DFT results

crystal, space group, functional, result
VMn2Al3, "P4mm, tetragonal", r2SCAN, resistivity times mean free path along worst axis 94.2 ×10⁻¹⁶ Ω m²; spin polarisation of current -18 %
Zr2Ru5B2P, "P4/mbm, tetragonal", r2SCAN, resistivity times mean free path along worst axis 40.5 ×10⁻¹⁶ Ω m²
La5Co2B6, "R-3m, rhombohedral", r2SCAN, resistivity times mean free path along worst axis 67.3 ×10⁻¹⁶ Ω m²
Sr2Cu3AuGa4, P-4m2, r2SCAN, resistivity times mean free path along worst axis 27.3 ×10⁻¹⁶ Ω m²
Y2Co3AlGe4, "P-4m2, tetragonal", r2SCAN, resistivity times mean free path along worst axis 65.0 ×10⁻¹⁶ Ω m²; spin polarisation of current 20 %
Ca2LaRuC4, "C2/m, monoclinic", r2SCAN, resistivity times mean free path along worst axis 47.5 ×10⁻¹⁶ Ω m²
MoRuP, P-62m, r2SCAN, resistivity times mean free path along worst axis 27.5 ×10⁻¹⁶ Ω m²; spin polarisation of current 10 %
Mg2AgGa5, "I4/mmm, tetragonal", r2SCAN, resistivity times mean free path along worst axis 9.21 ×10⁻¹⁶ Ω m²
La3Pd9PtB2, "P-3m1, trigonal", r2SCAN, resistivity times mean free path along worst axis 31.7 ×10⁻¹⁶ Ω m²
Zr3Cu4, "I4/mmm, tetragonal", r2SCAN, resistivity times mean free path along worst axis 36.8 ×10⁻¹⁶ Ω m²; spin polarisation of current -17 %
Ba3AgGa, C2/m, r2SCAN, resistivity times mean free path along worst axis 130 ×10⁻¹⁶ Ω m²; spin polarisation of current -5 %
MgNi3Ge2, "P6_3/mmc, hexagonal", r2SCAN, resistivity times mean free path along worst axis 14.8 ×10⁻¹⁶ Ω m²